Simulation summary

According to r2SCAN on HSE06 geometries, substitutional vanadium on the silicon site complexed with substitutional arsenic on the silicon site in 4H-carborundum (4H polytype, charge 0, spin 1, on the hexagonal site of Si and the quasi-cubic site of Si, about Cs symmetry, nucleus: V with 4 C at 2.01 to 2.07 Å, part of the defect and with the most spin) has a Voronoi spin population of the atom of 1.803 electrons.
According to r2SCAN on HSE06 geometries, a substitutional osmium impurity (OsC) in diamond (carbon) (charge +1, spin 1/2, about D2d symmetry, nucleus: C with 3 C at 1.51 to 1.52 Å and 1 Os at 1.83 Å, 1.83 Å from the atom with the most spin, mean of 4 alike) (remark: another electronic state than HSE06's) has a Voronoi spin population of the atom of 0.015 electrons.
According to r2SCAN on HSE06 geometries, substitutional tungsten on the hafnium site (WHf) in ordered Hf0.5Zr0.5O2 [#7] (polar orthorhombic phase, Hf and Zr in alternate (001) planes, charge -2, spin 1, about C1 symmetry, nucleus: Zr with 7 O at 2.06 to 2.33 Å and 1 W at 2.87 Å, 2.87 Å from the atom with the most spin) (remark: this charge is never the stable one) has a Voronoi spin population of the atom of -0.071 electrons.
According to DD-PBE0 on HSE06 geometries, a tungsten interstitial defect (W_i) in cubic gallium monoarsenide (charge +2, spin 1, about C3v symmetry, nucleus: Ga with 4 As at 2.44 to 2.48 Å, 4.72 Å from the atom with the most spin, mean of 6 alike) has a Voronoi spin population of the atom of 0.005 electrons.
According to DD-PBE0 on HSE06 geometries, substitutional molybdenum on the aluminum site (MoAl) in wurtzite aluminium nitride [#186] (charge -1, spin 2, about C1 symmetry, nucleus: Al with 4 N at 1.86 to 1.91 Å, 3.13 Å from the atom with the most spin) has a Voronoi spin population of the atom of 0.022 electrons.
At the PBEsol on HSE06 geometries level, Nb on Zr's site next to Sr on Zr's site in monoclinic ZrO2 [P21/c] (charge 0, spin 1/2, about C1 symmetry, nucleus: Nb with 7 O at 1.83 to 2.30 Å, part of the defect, 3.92 Å from the atom with the most spin) (remark: this charge is never the stable one) shows a Voronoi spin population of the atom of 0.000 electrons.
At the HSE06 level, Fe on La's site in hexagonal La2O3 [P-3m1] (charge 0, spin 5/2, about C3v symmetry, nucleus: La with 7 O at 2.33 to 2.74 Å, 3.36 Å from the atom with the most spin, mean of 3 alike) shows a Voronoi spin population of the atom of 0.000 electrons, a p contribution to the site's PAW-sphere spin magnetisation of 0.001 electrons and a d-orbital spin population in the atom's PAW sphere of -0.002 electrons.
At the PBEsol on HSE06 geometries level, Nb on Hf's site next to Si on Hf's site in monoclinic HfO2 [P21/c] (charge 0, spin 1/2, about C1 symmetry, nucleus: Hf with 7 O at 2.05 to 2.25 Å, 3.42 Å from the atom with the most spin) shows a Voronoi spin population of the atom of 0.011 electrons.
According to r2SCAN on HSE06 geometries, Cr on Sn's site in rutile SnO2 [P42/mnm] (charge -1, spin 3/2, about D2h symmetry, nucleus: Sn with 6 O at 2.04 to 2.09 Å, 3.15 Å from the atom with the most spin, mean of 2 alike) has a Voronoi spin population of the atom of 0.007 electrons.
At the HSE06 level, substitutional platinum on the silicon site (PtSi) in zincblende Si0.5Ge0.5 [#216] (an ordered alloy, charge +1, spin 1/2, about C3v symmetry, nucleus: Ge with 4 Si at 2.40 Å, 6.01 Å from the atom with the most spin, mean of 3 alike) (remark: sensitive to the k-mesh) shows a Voronoi spin population of the atom of 0.027 electrons, a s contribution to the site's PAW-sphere spin magnetisation of 0.002 electrons, a p contribution to the site's PAW-sphere spin magnetisation of 0.016 electrons and a d-orbital spin population in the atom's PAW sphere of 0.001 electrons.
According to HSE06, the zirconium-phosphorus pair (ZrSi–PSi) in alpha-quartz silicon(IV) oxide [#154] (charge 0, spin 1/2, about C1 symmetry, nucleus: Si with 4 O at 1.60 to 1.63 Å, 3.0 Å from the atom with the most spin) (remark: this charge is never the stable one) has a Voronoi spin population of the atom of 0.004 electrons, a s contribution to the site's PAW-sphere spin magnetisation of 0.001 electrons, a p contribution to the site's PAW-sphere spin magnetisation of 0.001 electrons and a d-orbital spin population in the atom's PAW sphere of 0.001 electrons.
At the DD-PBE0 on HSE06 geometries level, a molybdenum interstitial defect (Mo_i) in α-gallium mononitride (charge +3, spin 3/2, about Cs symmetry, nucleus: Ga with 4 N at 1.91 to 2.02 Å, 2.81 Å from the atom with the most spin) shows a Voronoi spin population of the atom of 0.008 electrons.
At the r2SCAN on HSE06 geometries level, the gallium-gold pair (GaSi–AuSi) in diamond cubic elemental silicon (charge +1, spin 1/2, about Cs symmetry, nucleus: Si with 3 Si at 2.33 to 2.37 Å and 1 Au at 2.44 Å, 4.09 Å from the atom with the most spin, mean of 2 alike) shows a Voronoi spin population of the atom of 0.072 electrons.
According to DD-PBE0 on HSE06 geometries, a silver interstitial defect (Ag_i) in beta-trisilicon tetranitride (charge -2, spin 1/2, about Cs symmetry, nucleus: Si with 4 N at 1.67 to 1.74 Å, 5.55 Å from the atom with the most spin) (remark: this charge is never the stable one) has a Voronoi spin population of the atom of 0.003 electrons.
At the HSE06 level, a gallium antisite on the phosphorus site (GaP) in zincblende gallium monophosphide (charge -1, spin 1/2, about Cs symmetry, nucleus: P with 4 Ga at 2.36 to 2.37 Å, 3.9 Å from the atom with the most spin, mean of 2 alike) shows a Voronoi spin population of the atom of 0.053 electrons, a s contribution to the site's PAW-sphere spin magnetisation of 0.004 electrons, a p contribution to the site's PAW-sphere spin magnetisation of 0.026 electrons and a d-orbital spin population in the atom's PAW sphere of 0.002 electrons.
According to DD-PBE0 on HSE06 geometries, the fluorine-aluminum pair (FO–AlTi) in rutile titanium(IV) oxide [#136] (charge -1, spin 1/2, about C1 symmetry, nucleus: Ti with 6 O at 1.88 to 2.06 Å, 2.89 Å from the atom with the most spin) has a Voronoi spin population of the atom of 0.100 electrons.